| Compound | Symmetry | Case | Theory | Remark | Result |
|---|---|---|---|---|---|
| Ag$_{16}$SnSi$_{7}$S$_{24}$ | P1 | - | r2SCANh | - | enthalpy of formation -0.48 eV per atom |
| ScZr4N5 | I4/m | (001) surface | PET-MAD, on structures that it relaxed and DFT didn't | on (001), next to N and Zr | dissociative adsorption barrier of gas-phase H$_{2}$ (MLIP, on MLIP-relaxed structures) 0.71 eV; H$_{2}$ dissociation TS energy from a machine-learning potential on structures it optimized 0.71 eV; H$_{2}$ dissociation final-state energy E$_{FS}$ (adjacent fragments, ML potential energies and geometries) 0.58 eV |
| Sc$_{2}$TeO$_{6}$ (scandium tellurate) | P321 | (03-32) face | r2SCAN+rVV10 | about 0.4 eV more on a face of like energy | CBM depth below vacuum (semi-local functional) 3.72 eV; depth of the valence band maximum below the vacuum level in semilocal DFT 7.59 eV |
| Sr$_{3}$InO(110) surface | Pm-3m | - | r2SCAN | - | work function Φ 2.33 eV |
| C15 LaIr$_{2}$(110) surface | - | - | r2SCAN | - | E$_{surf}$ 1.77 J/m^2 |
| La$_{3}$CuSiS$_{7}$(20-21) surface | P6$_{3}$ | - | r2SCAN+rVV10 | - | E$_{surf}$ 0.91 J/m^2 |
| chalcopyrite ZnSnP2 | I-42d | - | r2SCAN+rVV10 | - | average volume per atom 22.4 Å^3/atom |
| CdHf$_{2}$N$_{3}$ | Pnma | - | r2SCAN | - | shear elastic modulus 126 GPa; modulus of elasticity in tension 319 GPa |
| Hf$_{2}$Zr$_{6}$N(0001) surface | P-3m1 | - | r2SCAN | - | work function Φ 4.34 eV |
| La$_{5}$Ge$_{3}$N(11-22) surface | P6$_{3}$/mcm | - | r2SCAN+rVV10 | - | work function Φ 2.85 eV |
| Sc$_{2}$Si$_{2}$O$_{7}$ (scandium pyrosilicate) | P2$_{1}$/m | - | HSE06 | - | calculated smallest direct band-gap energy E$_{g}$,dir 6.63 eV |
| TbPdGe | Imm2 | - | r2SCAN | - | average volume per atom 19.5 Å^3/atom |
| Ti$_{2}$ZnC(0001) surface | P6$_{3}$/mmc | - | r2SCAN | - | E$_{surf}$ 1.80 J/m^2 |
| Sr$_{5}$Sn$_{3}$(112) surface | I4/mcm | - | RPBE | - | RPBE adsorption energy of H -0.59 eV; RPBE adsorption energy of S -2.73 eV; ΔE_H* − ΔE_S* (RPBE) 2.15 eV |
| Na5BaI7 | Cmcm | - | r2SCAN+rVV10 | - | enthalpy of formation -1.61 eV per atom |
| Sc$_{2}$Ni$_{2}$In | P4/mbm | - | PBEsol | - | average volume per atom 16.5 Å^3/atom |